First-principles data

Ti$_5$Co$_2$ (space group C2/c, #15), under 15 GPa pressure; HSE06; cell volume per atom: 13.9 Å3/atom
Fr$_9$Bi$_2$Sb (space group Immm, #71), (010) plane strained biaxially by -0.75%; PET-MAD-S 1.6 (machine-learned potential) (remark: doubtful: it relaxed to a cell whose proportions differ from the given one's by over 8%); cell volume per atom: 58.9 Å3/atom